## AlAs (F-43m) at a substitutional Zn doping level of 6.8×10²⁰ cm⁻³ (Al-site dopant fraction x = 3.12%), periodic array of neutral dopants, at the undoped r2SCAN lattice, no spin-orbit coupling
TASK on r2SCAN geometries results
remark: not checked against measurements
band velocity renormalization v/v_undoped at the Fermi surface (corrected for Brillouin-zone folding): 0.99
Bloch character of the unfolded band at the Fermi energy: 82 %
Zn-projected weight of the band at EF: 4.5 %
replaced-atom character of the undoped band at the Fermi surface: 0.5 %

## anatase TiO2:Ta (I41/amd) with Ta_Ti on 6.25% of Ti sites, 1.8×10²¹ cm⁻³, periodic array of neutral dopants, at the undoped r2SCAN lattice, no spin-orbit coupling
r²SCAN results
remark: not checked against measurements
band velocity renormalization v/v_undoped at the Fermi surface (corrected for Brillouin-zone folding): 1.01
Bloch character of the unfolded band at the Fermi energy: 99 %
Ta-projected weight of the band at EF: 2.5 %
replaced-atom character of the undoped band at the Fermi surface: 6.0 %

## InSb (F-43m) with Cd on 3.12% of the In sites (4.5×10²⁰ cm⁻³), periodic array of neutral dopants, at the undoped r2SCAN+rVV10 lattice, no spin-orbit coupling
HSE06 on r2SCAN geometries results
remark: not checked against measurements
band velocity renormalization v/v_undoped at the Fermi surface (corrected for Brillouin-zone folding): 1
Bloch character of the unfolded band at the Fermi energy: 97 %
Cd-projected weight of the band at EF: 1.3 %
replaced-atom character of the undoped band at the Fermi surface: 0.6 %

## InAs (F-43m) at a substitutional Sn doping level of 5.6×10²⁰ cm⁻³ (As-site dopant fraction x = 3.12%), periodic array of neutral dopants, at the undoped r2SCAN+rVV10 lattice, no spin-orbit coupling
TASK on r2SCAN geometries results
remark: not checked against measurements; the mass is rough, as the band is strongly mixed
band velocity renormalization v/v_undoped at the Fermi surface (corrected for Brillouin-zone folding): 1

## Zn2SnO4 (P4122) doped to 1.5×10²¹ cm⁻³ with Zr on the Zn sublattice (6.25% of sites), periodic array of neutral dopants, site beside 6 O, at the undoped r2SCAN lattice, site symmetry 2, no spin-orbit coupling
LAK on r2SCAN geometries results
remark: not checked against measurements; another form is close in energy, and other methods may prefer it
band velocity renormalization v/v_undoped at the Fermi surface (corrected for Brillouin-zone folding): 0.88
Bloch character of the unfolded band at the Fermi energy: 89 %
Zr-projected weight of the band at EF: 5.6 %
replaced-atom character of the undoped band at the Fermi surface: 0.9 %

## GaP (F-43m) at a substitutional Zn doping level of 3.9×10²⁰ cm⁻³ (Ga-site dopant fraction x = 1.56%), periodic array of neutral dopants, at the undoped r2SCAN lattice, no spin-orbit coupling
r²SCAN results
remark: not checked against measurements
band velocity renormalization v/v_undoped at the Fermi surface (corrected for Brillouin-zone folding): 0.97
Bloch character of the unfolded band at the Fermi energy: 94 %
Zn-projected weight of the band at EF: 1.8 %
replaced-atom character of the undoped band at the Fermi surface: 0.4 %

## In2O3 (Ia-3) doped with chlorine to 4.8×10²⁰ cm⁻³ (1.04% of the oxygen sites), periodic array of neutral dopants, at the undoped r2SCAN lattice, no spin-orbit coupling
LAK on r2SCAN geometries results
remark: not checked against measurements
band velocity renormalization v/v_undoped at the Fermi surface (corrected for Brillouin-zone folding): 1
Bloch character of the unfolded band at the Fermi energy: 99 %
Cl-projected weight of the band at EF: 0.4 %
replaced-atom character of the undoped band at the Fermi surface: 0.4 %

## wurtzite CdSe (P63mc) with Al on 1.39% of the Cd sites (2.4×10²⁰ cm⁻³), periodic array of neutral dopants, at the undoped r2SCAN+rVV10 lattice, no spin-orbit coupling
r²SCAN results
remark: not checked against measurements
band velocity renormalization v/v_undoped at the Fermi surface (corrected for Brillouin-zone folding): 1
Bloch character of the unfolded band at the Fermi energy: 98 %
Al-projected weight of the band at EF: 0.6 %
replaced-atom character of the undoped band at the Fermi surface: 0.7 %

## InAs (F-43m) at a substitutional Sc doping level of 2.8×10²⁰ cm⁻³ (In-site dopant fraction x = 1.56%), periodic array of neutral dopants, at the undoped r2SCAN+rVV10 lattice, no spin-orbit coupling
r²SCAN results
remark: not checked against measurements
conduction electron group velocity as a fraction of the undoped band's at the filling level for one electron per dopant atom, corrected for folding by the dopant superlattice: 0.95
spectral weight of the unfolded conduction band at the hypothetical EF for n = N_dopant: 95 %
Sc character of the conduction band at the Fermi level corresponding to one electron per dopant: 1.6 %
projected weight of the undoped conduction band on the atom to be replaced, at the level one electron per dopant would reach: 1.0 %

## AlP (F-43m) at a substitutional Sn doping level of 7.6×10²⁰ cm⁻³ (Al-site dopant fraction x = 3.12%), periodic array of neutral dopants, at the undoped r2SCAN lattice, no spin-orbit coupling
r²SCAN results
remark: not checked against measurements
band velocity renormalization v/v_undoped at the Fermi surface (corrected for Brillouin-zone folding): 0.96
Bloch character of the unfolded band at the Fermi energy: 96 %
Sn-projected weight of the band at EF: 7.8 %
replaced-atom character of the undoped band at the Fermi surface: 1.6 %

## Pmc2₁ MgZnO2 with an Ge-for-Mg substitution level of 3.12% (6.6×10²⁰ cm⁻³), ordered alloy, periodic array of neutral dopants, at the undoped r2SCAN lattice, no spin-orbit coupling
LAK on r2SCAN geometries results
remark: not checked against measurements
conduction electron group velocity as a fraction of the undoped band's at the filling level for one electron per dopant atom, corrected for folding by the dopant superlattice: 0.93
spectral weight of the unfolded conduction band at the hypothetical EF for n = N_dopant: 88 %
Ge character of the conduction band at the Fermi level corresponding to one electron per dopant: 2.4 %
projected weight of the undoped conduction band on the atom to be replaced, at the level one electron per dopant would reach: 0.3 %

## SiGe (F-43m) at a substitutional Zn doping level of 7.3×10²⁰ cm⁻³ (Si-site dopant fraction x = 3.12%), ordered alloy, periodic array of neutral dopants, at the undoped r2SCAN lattice, no spin-orbit coupling
r²SCAN results
remark: not checked against measurements; the band is ill-defined at some k-points; the mass is rough, as the band is strongly mixed
band velocity renormalization v/v_undoped at the Fermi surface (corrected for Brillouin-zone folding): 0.95